First-principles data

When trigonal Ga6As2PSb3 (space group P31m, trigonal) is calculated with SevenNet-l3i5 (machine-learned potential), the c44 is 21.51 GPa.